Simulation summary

Task: estimate the r2SCAN molecular dynamics result for the recoil ejection of HfBr from the surface of rearranged form of bare monoclinic HfO2(001), then modified (O replaced by 2 Br: 0.9 per nm²) (kick along the outward normal to the group HfBr as a whole with ligands that it shared with its neighbours, which has 5 Hf-O and 2 Br-Hf bonds to the surface and whose Hf lies 1.92 Å below the highest atom, 1.06 nm² cell at 0 K, one trajectory after a recoil of 20.49 eV, the departing fragment being the kicked atoms with any ligands that hung on them, less any that have broken away).
Answer: perpendicular kinetic energy of the ejecting fragment, t = 14.5 fs 18.59 eV, perpendicular kinetic energy of the ejecting fragment, t = 28.95 fs 16.21 eV, perpendicular kinetic energy of the ejecting fragment, t = 41.56 fs 14.60 eV, perpendicular kinetic energy of the ejecting fragment, t = 57.33 fs 13.07 eV, perpendicular kinetic energy of the ejecting fragment, t = 76.38 fs 10.25 eV and perpendicular kinetic energy of the ejecting fragment, t = 94.59 fs 7.55 eV